Calculated properties

Calculations on thermal ALD of RuAl on Al-terminated RuAl(100) from Ru(dmbd)(CO)3, then AlH(CH3)2 (doses: 10 Pa for 2 s then 100 Pa for 10 s, with 5 s purges, dmbd: 2,3-dimethylbutadiene) with a mean-field microkinetic model on optB88-vdW//rev-vdW-DF2 (worse than guessing on published processes) (remark: this model missed its lab check; growth from the precursor alone may be false; the model has no sink for the precursor's carbon, so any that stays limits growth; some by-products' volatility is assumed; no growth of RuAl, with solid Al2O3 favoured; that may be false, as this functional puts deposition too far uphill; not yet steady) yield a net Al GPC at 200 °C of 0.050 atoms/nm² and a net Ru GPC at 200 °C of 0.00 atoms/nm².